Computed values

PBE0-D3(BJ) predicts that gaseous GeMe3(iPr) has a shortest center-to-ligand Ge-C distance of 1.954 Å, an upper end of the range of central Ge to ligand C distances of 1.971 Å, an intrinsic atomic orbital partial charge on the central germanium of 1.00 e and a Bader partial charge on the Ge centre of 1.59 e.